DFT results

RPBE ΔSCF on r2SCAN+rVV10 geometries predicts that a Mo atom (bonded to 5 Cl, and to 2 Si of the surface) of intact adsorbed MoCl5 on bare NiSi(010), in the setting Pnma, whose b is the shortest axis (coverage 0.89 per nm²) (remark: not checked against measurements; the thin slab distorts; the surface is metastable, as it has a lower form; partly dissociated, with a bond stretched by over 18%; at best metastable, as a reacted form is lower; about the mean of a spin-split line; less sure for a transition metal in a compound) has a Mo 3d5/2 core-level shift vs. Mo bonded to 6 C in gaseous molybdenum hexacarbonyl (adsorbate-free surface work function added) of -1.79 eV.
rev-vdW-DF2//r2SCAN+rVV10 gives a full inhibitor layer of benzenethiol (bound by PhSH → C6H5* + S* + ½ H2) on bare Ru(0001) (1.57 nm² cell, 1.9 molecules per nm²) (remark: r2SCAN+rVV10 missed its lab check on layers' densities and losses; the first product reacted further; this form may be reached only by further steps) a mean energy of reaction per molecule of -4.41 eV and an energy change on re-adsorption of the most loosely bound inhibitor molecule of -4.13 eV.
DFT (r2SCAN) gives an O atom (bonded to 3 In and 1 Zn; 3.70 Å from the defect) at an O vacancy holding one H (charge -1; as H on metal; the missing O was bonded to 2 Ga and 1 Zn; nearest metals Ga at 1.6 Å, Zn at 1.7 Å, Ga at 2.1 Å, Ga at 3.1 Å and Zn at 3.5 Å) in amorphous InGaZnO4 (cooled at 3 K/ps) (remark: such values missed their lab check; a learned potential made the glass; it may ionize in a larger cell; metals trap two of the electrons, and in HSE06 such forms are almost never as stable as charge +1) a ¹⁷O QCC (C_Q) of -2.65 MHz and an EFG asymmetry parameter η of 0.76.
ωB97M-V/SMD//B3LYP-D4 predicts that the aqueous cleavage of the Si-Cl bond of Si(OSiH3)(OH)2-Cl (a cluster model of SiO2 with leftover Cl) by water (3 further explicit waters, in pure water, direct path with no adduct) (remark: this method missed its lab check) has a maximum Gibbs energy rise from the reactants or any minimum to a later transition state at 25 °C of 39.6 kJ mol⁻¹ and a log10(k_Eyring/s⁻¹) per bond at 25 °C in pure water of 5.8.
r2SCAN+rVV10 predicts that a Mg atom (bonded to 2 C, and to 4 Mo of the surface) of intact adsorbed MgCp2 on adsorbate-free Mo(110) (coverage 0.89 per nm²) (remark: partly dissociated, with a bond stretched by over 18%) has a Mg-C bond distance of 2.26 Å, a shortest Mg–Mo_surf bond distance of 2.80 Å, a longest Mg–Mo bond length to the surface of 3.00 Å and a z − z(top heavy atom of the adsorbate-free surface) of 2.2 Å.
DFT (r2SCAN) gives an O atom (bonded to 1 Ga and 2 Zn; 3.50 Å from the defect) at an O vacancy (charge +2; the missing O was bonded to 1 In and 3 Zn; nearest metals Zn at 1.9 Å, Zn at 2.1 Å, In at 2.2 Å, Zn at 2.5 Å and Zn at 3.6 Å) in In-Ga-Zn oxide (amorphous, 1:1:4 metal atomic ratio) (remark: not checked against measurements; a learned potential made the glass; without the cell's charged background, about 0.2 eV higher per unit of positive charge; with the core hole its sign may differ) an initial-state O 1s binding energy relative to the average for oxygen in the defect-free film of -0.36 eV and a change in the atom's initial-state O 1s binding energy on introducing the defect of 0.17 eV.
a collision-limit estimate on r2SCAN-D4//PBE0-D3(BJ) with Lindemann falloff predicts that the gas-phase reaction CH3CHCHCCH → CH3CHCCCH + H (remark: not checked against measurements) has a log10(k_max / s⁻¹) at 300 °C in 100 Pa N2, with k_max an upper bound on the rate constant of -17.8.
rev-vdW-DF2//r2SCAN+rVV10 predicts that the etch step (*O)3Si(CH3) + O(g) → (*O)3Si(CH2•) + OH(g) (O• taking H) on SiO2(101) (α-cristobalite) with a surface hydroxyl density of 4.9 nm⁻² in the form of single silanols (1.63 nm² cell) (remark: not checked against measurements; its electronic state is in doubt) has a reaction energy with products still adsorbed, relative to the separated reactants of -0.67 eV and a product desorption energy of 0.57 eV.
DFT (r2SCAN) gives a recoiling Mg atom in MgO (Fm-3m) (bonded to 6 O, 184-atom cell at 0 K, kicked along [-1 -0.15 0.14], 12° from pointing at a bonded neighbour, on a line that passes 0.4 Å from the O atom 2.0 Å ahead, one trajectory after a recoil of 81 eV) (remark: not checked against measurements) a trajectory maximum of E_pot − E_pot(perfect crystal) of 57.11 eV.
B2GP-PLYP-D3(BJ)//ωB97X-D3(BJ) gives gaseous InMe3(PMe3) (name: trimethyl(trimethylphosphine)indium) (remark: not checked against measurements) a vertical ionization energy of 8.10 eV and an adiabatic ionization potential of 7.10 eV.
one-shot HSE06 on r2SCAN+rVV10 orbitals and geometries gives a free-standing (011) film of 8 cation layers cut from monoclinic (P21/c) ZrO2 (2×1 cell, bare) (remark: not checked against measurements; the k-mesh can miss a band edge) a mean ionization potential (IP) of the top and bottom surfaces of 7.06 eV, an E_vac − E_CBM averaged over both faces of 1.68 eV and a computed E_gap (counting any surface states) of 5.4 eV.
r2SCAN-D4//ωB97X-D3(BJ) gives the gas-phase dissociative ionization e⁻ + iPr-amd → CH3CNCH(CH3)2 + NiPr⁺ (rearranged) + 2 e⁻ (parent molecule: the neutral radical of the N,N'-diisopropylacetamidinato ligand) (remark: not checked against measurements) an Eth (thermochemical, 0 K) of 9.69 eV.